- Hf6RuIn2 [P-62m], Ag substituting for In, 1 in 6: BEEF-vdW substitution energy 0.92 eV
- Ni3Ti-type TiPt₃, vanadium dopant on a Ti site (site 2 of 2), 1 in every 8 substituted: r2SCAN meta-GGA substitution energy 1.74 eV
- Ti₃In [Pm3̄m, cubic], Au dopant on an In site (Au_{In}), 1 in every 8 substituted: BLYP substitution energy -0.79 eV
- A15 niobium-germanium [Pm3̄n, cubic], Sb dopant on a Nb site (Sb_{Nb}), 1 in every 24 substituted: DFT-LDA (remark: doubtful: it includes the strain energy of another functional's geometry) substitution energy 0.25 eV
- NbPt₂ [Immm, orthorhombic], Sb dopant on a Nb site (Sb_{Nb}), 1 in every 9 substituted: PET-MAD-S 1.6 (machine-learned potential) substitution energy 1.85 eV
- Ga₃AlAs₂Sb₂ [P1, triclinic], Ge dopant on a Ga site (Ge_{Ga}) (site 2 of 3), 1 in every 12 substituted: DFT (PBEsol) substitution energy 0.91 eV
- In₂GaSe₃ [C2/m, monoclinic], Cd dopant on an In site (Cd_{In}) (next to 1 In and 3 Se), 1 in every 12 substituted: HSE06+D3(BJ) (remark: doubtful: it includes the strain energy of another functional's geometry) substitution energy 1.23 eV
- HfTaS₃Se, Fe dopant on a Ta site (Fe_{Ta}) in a sheet, 1 in every 6 substituted: r2SCAN meta-GGA substitution energy 2.13 eV